DFT results

Compound & Symmetry & Case & Method & Result \\
\hline
Al$_{3}$Ni$_{2}$ & #164 & B$_\text{i}$ diffusion, ground state B on an Ni site with that Ni atom ejected, highest saddle for diffusion in the (001) plane, B coordinated by 3 Ni and 3 Al, host Al relaxed off lattice sites & r2SCAN & vibrational energy ħω of B in the fixed host (lower of two modes across the path) 43 meV; vibrational energy ħω of B in the fixed host (higher of two modes across the path) 69 meV \\
AlTa$_{2}$C & #194 & B bound to the Ta vacancy, B coordinated by 2 Al and 4 Ta, one Al atom displaced from its own site onto the Ta sublattice & r2SCAN & vibrational energy ħω of B in the fixed host (lowest of three modes) 28 meV; vibrational energy ħω of B in the fixed host (middle of three modes) 39 meV; vibrational energy ħω of B in the fixed host (highest of three modes) 40 meV \\
AlSc & #221 & B$_\text{i}$, most favorable position, B surrounded by 2 Al and 4 Sc atoms & r2SCAN & vibrational energy ħω of B in the fixed host (lowest of three modes) 64 meV; vibrational energy ħω of B in the fixed host (middle of three modes) 64 meV; vibrational energy ħω of B in the fixed host (highest of three modes) 101 meV \\